Computed values

When ScPtGa (space group Pnma) is calculated with r²SCAN, intrinsic part, bands filled at 300 K, the r2SCAN spin Hall conductivity with spin polarization parallel to the spin current is 116 ħ/e S/cm and the spin-Hall conductivity (SHC) at the r²SCAN level is 394 ħ/e S/cm.